DFT results

[one-shot HSE06 on r2SCAN+rVV10 orbitals and geometries] freestanding (100)-oriented HfO2 thin film 6 cation layers thick, cut from the ferroelectric orthorhombic Pca2_1 phase, polar axis: c, supercell: 1×2 (51 Å²), surfaces: bare, defects per supercell: 2 La_Hf + 1 V_O, dopant position: second cation layer (remark: not checked against measurements; includes a move of the O vacancy to the surface): solution energy (taking up hexagonal La2O3 and giving off monoclinic HfO2) = 0.459 eV per La